Computed values

## Ca3NiGe3 (C2/m)
r2SCAN results
volume: 22 Å³ per atom

## zinc monoselenide(11-20) surface (P6_3mc)
r2SCAN results
surface energy: 0.4 J/m²
experiment: ZnSe (F-43m): surface energy = 0.6 J/m² ((110) face, fracture energy, fracture experiments)

## Lu2MgS4 (Fd-3m)
PBEsol, on the structure from r2SCAN0, of the electrons alone, at long wavelengths results
refractive index in PBEsol: 2.381
birefringence in PBEsol: 0.000

## Ba2La3Ti3NbO15 (P3c1)
r2SCAN results
volume: 13 Å³ per atom